Crystal	Symmetry	System	Method	Remark	Result
LaPt4Zn6	P-6m2	Ag substituting for Zn (11-fold site), 1 in 18	rev-vdW-DF2	doubtful: it includes the strain energy of another functional's geometry	substitution energy 0.9 eV
orthorhombic Ga3ZnY4	Imm2, no. 44	(010)-oriented surface, 4.3 Å thick	r2SCAN meta-GGA	-	calculated band gap 0.0 eV
YCsSe2	R-3m	-	r2SCAN meta-GGA	-	calculated band gap 2.2 eV
trigonal CsGeBiBr6	P312, no. 149	(11-20)-oriented surface, 3.6 Å thick	DFT (PBEsol)	-	calculated band gap 2.5 eV
tetragonal ZrSc4N4	I4/m, no. 87	neutral Sc vacancy (VSc), calculated in a cell of 36 atoms	DFT (PBEsol)	-	density of states within about 0.4 eV of the Fermi level 0.314 states/eV per atom
MoRu3Al2	P4/mmm	Zn substituting for Al, 1 in 8	HSE06 hybrid DFT	-	density of states within about 0.4 eV of the Fermi level 0.381 states/eV per atom
tetragonal AuRu2Nb2	P4/mbm, no. 127	neutral Nb-on-Au antisite defect (NbAu), calculated in a cell of 30 atoms	DFT (PBEsol)	-	density of states within about 0.4 eV of the Fermi level 0.756 states/eV per atom
YCu2Al3	P6/mmm	Hf substituting for Y, 1 in 6	SG4	-	density of states within about 0.4 eV of the Fermi level 0.296 states/eV per atom
tetragonal SnCd2SiP4	I-4, no. 82	(100)-oriented surface, 14.4 Å thick	SevenNet-l3i5 (machine-learned potential)	-	surface energy 0.6 J/m2
monoclinic ZnSr2NAs	P21/m, no. 11	-	HSE06 hybrid DFT	-	lattice constant a 6.930 Å; lattice constant b 4.028 Å; lattice constant c 8.589 Å; density 4.801 g/cm³; mean distance to the nearest neighbour 2.288 Å; β of the conventional cell 108.0 °
monoclinic Ga2Zn3Ag2	C2/m, no. 12	(001)-oriented surface, 6.5 Å thick	r2SCAN meta-GGA	-	surface energy 0.6 J/m2
trigonal Ga2ZnY3	P-3m1, no. 164	(10-10)-oriented surface, 12.9 Å thick	DFT (PBEsol)	-	surface energy 1.3 J/m2
TiPd4Al3	R-3m	-	r2SCAN meta-GGA	-	formation energy -0.8 eV/atom
orthorhombic GaAlTe5	Cmc21, no. 36	-	TM	doubtful: it includes the strain energy of another functional's geometry	energy of mixing from Ga2Te5 and Al2Te5 in the Cmc21 structure -0.498 meV/atom
BaTiS4	C2/c	(001) surface, 13.9 Å film	HISS	-	calculated band gap 2.7 eV
trigonal Mn2MgO8	P-3m1, no. 164	ultrathin sheet, N = 3 layers	r²SCAN+D3(BJ)	-	mean distance to the nearest neighbour 1.628 Å; height between the outermost atoms 18.02 Å; mean spacing of the layers 5.737 Å
monoclinic Ti4CO5	C2/m, no. 12	(100)-oriented surface, 18.3 Å thick	r2SCAN meta-GGA	-	mean distance to the nearest neighbour 1.973 Å; distance between the film's outermost nuclei 16.21 Å; shortest distance between two atoms 1.904 Å
AlB2-type hafnium diboride	-	(10-11)-oriented surface, 6.4 Å thick	r²SCAN+SOC	-	density of states within about 0.2 eV of the Fermi level 0.265 states/eV per atom
ZrTiSe4	P2/m	Sc substituting for Zr, 1 in 4	r²SCAN+D3(BJ)	-	substitution energy 0.0 eV
Y2Pt2Pd4B	I4/mmm	neutral H interstitial, 36-atom cell, from the pure elements	r2SCAN meta-GGA	-	formation energy 0.7 eV
Mn2Zr3S8	C2/m	-	DFT (PBEsol)	-	density of states within about 0.4 eV of the Fermi level 0.293 states/eV per atom; spin polarisation near the Fermi level 1.97 %; largest spin moment on one atom 3.849 μB
cubic Bi4GaIn3	P-43m, no. 215	Si on the Ga site (SiGa), 1-in-4 replacement	DFT-LDA	doubtful: it includes the strain energy of another functional's geometry	substitution energy 1.1 eV
In7Te	Fm-3m	-	DFT (PBEsol)	-	density of states within about 0.4 eV of the Fermi level 0.442 states/eV per atom
monoclinic PtSrBaO3	C2/m, no. 12	-	MACE-MPA-0 (machine-learned potential)	-	shear modulus (Hill average) 42.09 GPa; Young's modulus (Hill average) 109.2 GPa; Poisson's ratio (Hill average) 0.297; longitudinal speed of sound in a polycrystal 4.368 km/s; transverse speed of sound in a polycrystal 2.345 km/s; elastic Debye temperature 303.7 K
tetragonal In5MgSe8	I-4m2, no. 119	neutral Se vacancy (VSe) (next to 3 In and 1 Mg), 28 atoms per supercell, pure elements as reference	PET-MAD-S 1.6 (machine-learned potential)	-	formation energy 3.0 eV
trigonal manganese(II) fluorosulfate (MnS2O6F2)	P-3, no. 147	-	MACE-MPA-0+D3(BJ) (machine-learned potential)	-	elastic constant C44 9.25 GPa; Poisson's ratio (Hill average) 0.227
NpSb2	Cmce	-	DFT (PBEsol)	-	volume 26 Å³/atom
Hf2Zr2NbN5	C2	W substituting for Zr (site 1 of 2), 1 in 6	HSE06 hybrid DFT	-	density of states within about 0.4 eV of the Fermi level 0.246 states/eV per atom
In5Ga3Te4Se4	Cm	sheet, 1 layer	r²SCAN+D3(BJ)-ATM	-	formation energy -0.4 eV/atom
Zn6Zr2Sc	-	(10-10) slab, ~13 Å thick ({11-20} of the parent hexagonal lattice), outermost Zn replaced by Li	BEEF-vdW	-	density of states within about 0.2 eV of the Fermi level 1.060 states/eV per atom
Tl2HSBr	-	(100) film, about 12 Å thick (on the ordered crystal's own axes)	HSEsol	-	calculated smallest direct gap 2.731 eV
LaAuSi	P63/mmc	neutral Si vacancy, 24-atom cell	r2SCAN meta-GGA	-	density of states within about 0.4 eV of the Fermi level 0.553 states/eV per atom